Computed values

Mn diffusion along the coincidence interface of Rh(111) with Al-terminated α-Al2O3(0001), 3:1 heterointerface supercell, azimuthal angle 30°, misfit strain of -2.2% and -2.2% accommodated in Al2O3; PBEsol (remark: the same calculation in r2SCAN missed its lab check; an idealized interface; the cell's two interfaces act on each other across the thin layer); energy of Mn in the substitutional position above its ground-state configuration there: 0.00 eV; relative energy of the substitutional Mn–vacancy pair on Rh sites, referenced to the most stable Mn state there: 1.18 eV; ΔE_int for Mn (interstitial or interstitialcy, relative to the most stable Mn state there): 1.28 eV
Mn transport along the Σ11 (113)/[1-10] symmetric tilt grain boundary in face-centred cubic Ir; PBEsol (remark: the same calculation in r2SCAN missed its lab check); energy of Mn in the substitutional position above its ground-state configuration there: 0.00 eV; relative energy of the substitutional Mn–vacancy pair on Ir sites, referenced to the most stable Mn state there: 1.71 eV